- InGaZnO4 (amorphous, low density, 5.24 g/cm³), O atom (bonded to 1 In and 2 Ga; 2.78 Å from the defect) at an O vacancy holding two H (charge +2; as one H on metal and a hydroxyl; the missing O was bonded to 2 Ga and 1 Zn; nearest metals Ga at 1.8 Å, Zn at 2.0 Å, Ga at 2.7 Å, Zn at 3.1 Å and Zn at 3.6 Å): HSE06 on r²SCAN geometries (remark: such values missed their lab check; a learned potential made the glass) ¹⁷O quadrupolar coupling constant C_Q 5.25 MHz